Computed values

ZnO:Bi (P6₃mc) with [Bi] = 5.9×10²⁰ cm⁻³ (1.39% of Zn sites) (periodically repeated neutral dopants, lattice constants fixed at the undoped r2SCAN values, no SOC) was studied in LAK on r2SCAN geometries (remark: not checked against measurements), where its relative band velocity at EF (doped/undoped, with the dopant-array band-folding correction) equals 0.94, its spectral weight of the unfolded band at the Fermi surface equals 91 %, its bismuth admixture in the band at the Fermi energy equals 1.8 % and its pre-doping band weight on the replaced atom at EF equals 0.7 %.
Within TASK on r2SCAN geometries, BAs (space group F-43m) doped with 5.7×10²⁰ cm⁻³ Zn occupying 1.56% of the B sublattice (periodically repeated neutral dopants, lattice constants fixed at the undoped r2SCAN values, no SOC) (remark: not checked against measurements) is found to have a relative band velocity at EF (doped/undoped, with the dopant-array band-folding correction) of 0.92, a spectral weight of the unfolded band at the Fermi surface of 78 %, a zinc admixture in the band at the Fermi energy of 5.1 % and a pre-doping band weight on the replaced atom at EF of 0.7 %.
2H-phase MoSe2 (P63/mmc) with 4.17% Ru-for-Mo substitution (dopant concentration 6.7×10²⁰ cm⁻³) (bulk layered host, neutral dopants in periodic supercell geometry, lattice held at undoped r2SCAN+rVV10 values, site sym. mm2, w/o SOC) was studied in LAK on r2SCAN+rVV10 geometries (remark: not checked against measurements; another form is close in energy, and other methods may prefer it), where its zone-folding-corrected conduction-band group velocity relative to the undoped band's, at the Fermi level that one electron per dopant would give equals 0.98, its spectral weight retained by the unfolded CB at the energy that one electron per dopant would fill it to equals 76 %, its fraction of conduction-band weight on ruthenium at the level one electron per dopant would fill to equals 2.7 % and its fraction of the conduction band on the replaced host atom prior to doping, at the filling level for one electron per dopant equals 3.1 %.
AlN (space group P63mc) doped with 1.3×10²¹ cm⁻³ Tl (2.78% of the Al sublattice) (periodically repeated neutral dopants, lattice constants fixed at the undoped r2SCAN values, no SOC) was studied in r²SCAN (remark: not checked against measurements), where its zone-folding-corrected conduction-band group velocity relative to the undoped band's, at the Fermi level that one electron per dopant would give equals 0.94, its spectral weight retained by the unfolded CB at the energy that one electron per dopant would fill it to equals 84 %, its fraction of conduction-band weight on thallium at the level one electron per dopant would fill to equals 4.7 % and its fraction of the conduction band on the replaced host atom prior to doping, at the filling level for one electron per dopant equals 1.8 %.
CdTe (space group F-43m) doped with 9.0×10²⁰ cm⁻³ Al occupying 6.25% of the Cd sublattice (without spin-orbit coupling, r2SCAN+rVV10 cell size and shape kept as before doping, periodically spaced neutral dopants) was studied in LAK on r2SCAN geometries (remark: not checked against measurements), where its relative band velocity at EF (doped/undoped, with the dopant-array band-folding correction) equals 0.98, its spectral weight of the unfolded band at the Fermi surface equals 88 %, its aluminum admixture in the band at the Fermi energy equals 7.2 % and its pre-doping band weight on the replaced atom at EF equals 3.4 %.
Se-doped InGaZnO4 (R3m, 1.56% of O sites, 7.7×10²⁰ cm⁻³) (Ga and Zn in different layers, q = 0 dopant with periodic images, nearest neighbors 1 Ga and 3 Zn, r2SCAN lattice of the undoped host, site point group 3m, no SOC) was studied in LAK on r2SCAN geometries (remark: not checked against measurements; another form is close in energy, and other methods may prefer it), where its zone-folding-corrected conduction-band group velocity relative to the undoped band's, at the Fermi level that one electron per dopant would give equals 1.02, its spectral weight retained by the unfolded CB at the energy that one electron per dopant would fill it to equals 97 %, its fraction of conduction-band weight on selenium at the level one electron per dopant would fill to equals 1.2 % and its fraction of the conduction band on the replaced host atom prior to doping, at the filling level for one electron per dopant equals 0.7 %.
cubic SiC (3C, F-43m) with 3.12% of the carbon atoms replaced by magnesium (1.5×10²¹ cm⁻³) (without spin-orbit coupling, r2SCAN cell size and shape kept as before doping, periodically spaced neutral dopants, local point group 3m) was studied in HSE06 on r2SCAN geometries (remark: not checked against measurements; another form is close in energy, and other methods may prefer it), where its band velocity relative to the undoped band's, corrected for the dopant array's band folding, valence band, at the level one hole per dopant would reach equals 0.93, its retained spectral weight of the unfolded valence band at the energy corresponding to one hole per dopant equals 72 %, its Mg share of the valence band at the Fermi level for one hole per dopant equals 0.2 % and its replaced-atom fraction of the undoped host valence band at the level that one hole per dopant would reach equals 2.3 %.
P-3m1 HfS2 doped with 3.1×10^20 cm^-3 V on Hf sites (2.08% substitution) (layered crystal in bulk form, neutral dopant superlattice, r2SCAN+rVV10 cell parameters of the undoped host, SOC excluded) was studied in r2SCAN on r2SCAN+rVV10 geometries (remark: not checked against measurements), where its zone-folding-corrected conduction-band group velocity relative to the undoped band's, at the Fermi level that one electron per dopant would give equals 0.99, its spectral weight retained by the unfolded CB at the energy that one electron per dopant would fill it to equals 86 %, its fraction of conduction-band weight on vanadium at the level one electron per dopant would fill to equals 1.8 % and its fraction of the conduction band on the replaced host atom prior to doping, at the filling level for one electron per dopant equals 1.7 %.
Within LAK on r2SCAN geometries, the F-43m phase of SiGe with Be-for-Ge substitution at 6.25% of the Ge positions (doping level 1.5×10²¹ cm⁻³) (ordered alloy, neutral dopants in a periodic supercell, undoped r2SCAN lattice parameters, without SOC) (remark: not checked against measurements) is found to have a relative band velocity at EF (doped/undoped, with the dopant-array band-folding correction) of 0.98, a spectral weight of the unfolded band at the Fermi surface of 81 %, a beryllium admixture in the band at the Fermi energy of 4.0 % and a pre-doping band weight on the replaced atom at EF of 3.6 %.
ZnO (space group P63mc) doped with 1.2×10²¹ cm⁻³ P (2.78% of the Zn sublattice) (periodic array of neutral dopants, undoped r2SCAN lattice, site symmetry m, no SOC) was studied in LAK on r2SCAN geometries (remark: not checked against measurements; another form is close in energy, and other methods may prefer it), where its relative band velocity at EF (doped/undoped, with the dopant-array band-folding correction) equals 0.92, its spectral weight of the unfolded band at the Fermi surface equals 88 %, its phosphorus admixture in the band at the Fermi energy equals 2.3 % and its pre-doping band weight on the replaced atom at EF equals 1.2 %.
Within TASK on r2SCAN geometries, InSb (F-43m) with Be on 6.25% of the In sites (9.0×10²⁰ cm⁻³) (periodic array of neutral dopants, at the undoped r2SCAN+rVV10 lattice, no spin-orbit coupling) (remark: not checked against measurements) is found to have a relative band velocity at EF (doped/undoped, with the dopant-array band-folding correction) of 0.97, a spectral weight of the unfolded band at the Fermi surface of 97 %, a beryllium admixture in the band at the Fermi energy of 0.7 % and a pre-doping band weight on the replaced atom at EF of 1.3 %.
Within HSE06 on r2SCAN geometries, the F-43m phase of BP with C-for-B substitution at 3.12% of the B positions (doping level 1.3×10²¹ cm⁻³) (periodically repeated neutral dopants, lattice constants fixed at the undoped r2SCAN values, no SOC) (remark: not checked against measurements; the mass is rough, as the band is strongly mixed) is found to have a relative band velocity at EF (doped/undoped, with the dopant-array band-folding correction) of 0.98.
InP (space group F-43m) doped with 6.1×10²⁰ cm⁻³ Tl occupying 3.12% of the In sublattice (without spin-orbit coupling, r2SCAN+rVV10 cell size and shape kept as before doping, periodically spaced neutral dopants) was studied in HSE06 on r2SCAN geometries (remark: not checked against measurements), where its zone-folding-corrected conduction-band group velocity relative to the undoped band's, at the Fermi level that one electron per dopant would give equals 0.98, its spectral weight retained by the unfolded CB at the energy that one electron per dopant would fill it to equals 97 %, its fraction of conduction-band weight on thallium at the level one electron per dopant would fill to equals 5.4 % and its fraction of the conduction band on the replaced host atom prior to doping, at the filling level for one electron per dopant equals 1.8 %.